First-principles data

Formula, System, Functional, Remark, Result
phosphorus-doped oxide (PSG) with 1 P per 8 Si (Si32P4O74 cell), "one H2 molecule, one amorphous cell, at its Si7P1O8 ring bottleneck, nearest atom 2.16 Å from the center in the gas-free matrix, minimum penetrant–matrix distance H–O 2.18 Å", r²SCAN on r²SCAN+rVV10 geometries, not checked against measurements; the glass is a bond-switching model, "overall permeation barrier along the optimal minimum-energy path (MEP) through the glass, referenced to the isolated gas species 0.44 eV; energy barrier for diffusion along the easiest path through the glass (highest point minus lowest-energy site) 0.48 eV"
amorphous InGaZnO4 of low density (4.75 g/cm³), "In atom (neighbours O at 2.14, 2.17, 2.17, 2.22 and 2.52 Å; H at 1.83 Å; nearest metal Zn at 2.99 Å; 1.83 Å from the defect) at an O vacancy holding one H (charge -1; as H on metal; the missing O was bonded to 3 In; nearest metals In at 2.0 Å, In at 2.2 Å, In at 2.3 Å, Ga at 3.2 Å and Zn at 3.6 Å)", LAK on r²SCAN geometries, "such values missed their lab check, which had only other elements; a learned potential made the glass; it may ionize in a larger cell; metals trap two of the electrons, and in HSE06 such forms are almost never as stable as charge +1", C_Q(¹¹⁵In) 86 MHz; quadrupolar asymmetry 0.45
"Br adsorbed on clean Cu(110), coverage 16.7 nm⁻²", "reaction 1/2 Br2(g) → Br(surface), in-plane supercell area: 0.72 nm2", RPBE//r²SCAN+rVV10, "r2SCAN+rVV10 missed its lab check; a rebuilt layer, which a real surface needn't reach", average ΔE of reaction over the coverage range from zero to the present coverage -0.86 eV; average reaction energy from 11.2 per nm² to this coverage -0.52 eV
"freestanding ZrO2 membrane with (001) faces and 6 cation layers, derived from the polar oIII polymorph (Pca2_1)", "pristine surfaces, polar along [001], lateral lattice parameters relaxed, initial cell areas, faces identified by the initial polarization", r²SCAN on r²SCAN+rVV10 geometries, not checked against measurements, total energy of the corresponding bulk phase relative to the bulk m-phase (P21/c) 50.0 meV per cation
WBr on W(110), -, RPBE//rev-vdW-DF2, "the same calculation in rev-vdW-DF2 missed its lab check; some starts fell apart, so it may be short-lived", formation energy referenced to solid W and gas-phase HBr and H2 -0.65 eV
monoclinic (P21/c) Hf0.5Zr0.5O2 with Ga on 3.12% and Sc on 3.12% of cation sites and compensating vacancies on 1.56% of O sites, "0 GPa, Hf15Zr15GaScO63 quasirandom supercell, single configuration", r²SCAN+rVV10, not checked against measurements, "minimum pseudocubic lattice parameter 5.116 angstrom; intermediate pseudocubic lattice parameter 5.190 angstrom; max(a_pc, b_pc, c_pc) 5.269 angstrom"
gas-phase ion-pair formation e⁻ + HfCl2(NEt2) → HfCl2⁻ + NEt2⁺ (rearranged) + e⁻, -, B2GP-PLYP-D3(BJ)//ωB97X-D3(BJ), not checked against measurements, 0 K thermochemical threshold energy 7.92 eV
wet-etch step in which aqueous OH⁻ cleaves the Ge-H bond of the Ge cluster model GeH(GeH3)2-H, "1 further explicit water, etchant at 1 mol/L, an alternative to the lowest path found, direct path with no adduct", ωB97M-V/C-PCM//B3LYP-D4, "this method missed its lab check; with so few waters the separated reactants lie too high, so the etchant seems too reactive; ωB97M-V's barriers for Ge and SiGe are far above those from measured etch rates", Gibbs energy of activation at 25 °C taken as the largest increase from the reactants or any preceding minimum 104.1 kJ mol⁻¹
reaction AlCpCl2* → AlCl2* + (Cp)* on Al-terminated RuAl(100), -, harmonic transition-state theory on r²SCAN+rVV10//rev-vdW-DF2, "the same calculation in rev-vdW-DF2 missed its lab check on barriers; the saddle has no imaginary mode on a rigid slab; close to its periodic image, so may depend on the cell's size; the saddle is mainly another motion than the bond's breaking", log10 of the forward rate constant in s⁻¹ at 200 °C 1.8; log10 of the forward rate constant in s⁻¹ at 300 °C 3.5; log10 of the forward rate constant in s⁻¹ at 400 °C 4.7; log10 of the reverse reaction rate per site in s⁻¹ at unit coverages and 300 °C 7.1; common logarithm of the reaction probability per molecule striking the surface from the gas at 300 °C 0.0
Si44N62H26 supercell representing amorphous SiN:H with 20 at% H, "one Ar atom, guest in the most stable position of one cell, its centre 2.73 Å from the nearest atom of the empty glass, nearest guest–host pair Ar–H at 2.73 Å", PBE0-D3(BJ) on r²SCAN+rVV10 geometries, not checked against measurements; the glass is a bond-switching model, "ΔE_sol (free gas → dissolved state, negative if exothermic) -0.31 eV"
t-phase ZrO2 (space group P42/nmc) with 6.25 cation% Al and 6.25 cation% Ta, "Zr28Al2Ta2O64 SQS supercell, one configuration, matched to the polar phase's (001) plane at -2% biaxial strain, own lowest-energy orientation", PBEsol, "not checked against measurements; the tetragonal cell is distorted, and is tetragonal only on average", "minimum pseudocubic lattice parameter 4.912 angstrom; intermediate pseudocubic lattice parameter 5.107 angstrom; max(a_pc, b_pc, c_pc) 5.152 angstrom"
amorphous In-Ga-Zn-O (In:Ga:Zn = 1:1:4), "Ga atom (bonded to 5 O at 1.84 to 2.01 Å), undefected host, quenched structure no. 2", LAK on r²SCAN geometries, such values missed their lab check; a learned potential made the glass, ⁷¹Ga quadrupolar coupling constant C_Q 18.4 MHz